First-principles data

Calculations on Ti$_3$CN$_2$ (C2/m) (C2/m site ordering) with LDA (remark: doubtful: it includes the strain energy of another functional's geometry) yield an E$_f$ of -1.75 eV/atom. With r2SCAN, we obtain for orthorhombic CsSnBr$_3$ (Pnma) an E$_f$ of -1.47 eV/atom. Calculations on LaNdCrO$_4$ (I4mm) with PBEsol yield an E$_f$ of -2.88 eV/atom. With SevenNet-0 (machine-learned potential), we obtain for LaMnCuIr2As12 (P-1) an E$_f$ of -0.43 eV/atom. With PBEsol, we obtain for Nb$_2$TaRe (P2/m) an E$_f$ of -0.17 eV/atom. Calculations on Cr$_2$FeRuN (P4/mmm) with SevenNet-l3i5 (machine-learned potential) yield an E$_f$ of -0.15 eV/atom. Calculations on Al4P3As (Cm) with PET-OMat-S (machine-learned potential) yield an E$_f$ of -0.59 eV/atom. With r2SCAN, we obtain for SnSi9 (I-4) an E$_f$ of 0.04 eV/atom. With PET-OMat-S (machine-learned potential), we obtain for TaCo$_4$Ni$_3$Si$_4$ (Pm) an E$_f$ of -0.42 eV/atom. Calculations on HfWTi$_2$O$_8$ (Cmmm) with PBEsol (remark: doubtful) yield an E$_f$ of -2.87 eV/atom. Calculations on HfTiVN$_3$ (C2/m) with PBE yield an E$_f$ of -1.47 eV/atom. With PBE+U, we obtain for CsGdZnTe$_3$ (P2$_1$/m) an E$_f$ of -1.31 eV/atom. With MACE-MPA-0 (machine-learned potential), we obtain for PbO (P6$_3$/mmc) an E$_f$ of -1.02 eV/atom. In the lab, PbO (phase not stated) shows a formation enthalpy of -217.86 kJ/mol (298 K). Calculations on TiPtS$_4$ (P2/m) with LDA (remark: doubtful: it includes the strain energy of another functional's geometry) yield an E$_f$ of -0.90 eV/atom. Calculations on GaAl$_3$P$_4$ (Pmm2) with r2SCAN yield an E$_f$ of -0.34 eV/atom. With LDA, we obtain for IrCuAl$_2$ (Cmmm) an E$_f$ of -0.44 eV/atom.